DFT results

the transition state of the gas-phase ligand exchange MoH(O)2Br + AlH3 → MoH2(O)2 + AlH2Br, singlet path, step 1 of 2; ωB97X-D3(BJ); Al–Br separation for the bond created by the reaction 3.86 Å; Al–Br Mayer BO (bond made in the reaction) 0.00